Simulation summary

We ran RPBE on interstitial N at the (112)[1-10] symmetric tilt grain boundary in C11b MoSi2 (one solute atom per 0.82 nm²) (remark: not checked against measurements) and found that its ΔE_seg for the preferred segregation site, vs an interstitial site in bulk MoSi2 (<0 = bound) is -1.23 eV.